Simulation summary

r2SCAN+rVV10 predicts that monoclinic In₃TeCl₇ (Cm) has a formation enthalpy of -1.27 eV per atom.